Calculated properties

- Cu (No. 225), pair of substitutional Mn and S atoms on the Cu sublattice, 108-site supercell, pair separation 4.43 Å, lattice-site separation 4.37 Å, 2 common host neighbors: r²SCAN nearest S–Cu separation 2.53 angstrom, displacement of S from the ideal lattice site 0.04 angstrom